Calculated properties

Q: What does PET-MAD-S 1.6 (machine-learned potential) give for LaYOs4 [Pmma] (2 + 2 superlattice)?
A: The compression modulus is 156 GPa.

Q: What does HSE03 give for Ti₆SnPb [Pm-3, cubic] (1 + 1 superlattice)?
A: The mean density of states in a window of roughly ±0.4 eV centred on EF is 1.266 states/eV per atom.